Q: What does r²SCAN give for Y$_6$Fe$_2$Au (Immm, #71)?
A: The Y 4d partial density of states at the Fermi level per eV per Y atom is 0.85, the Fe 3d partial density of states at the Fermi level per eV per Fe atom is 0.53 and the Au 5d partial density of states at the Fermi level per eV per Au atom is 0.11.

Q: What does r²SCAN give for MgRuIrSn (F$\bar{4}$3m, #216)?
A: The bulk modulus is 188 GPa.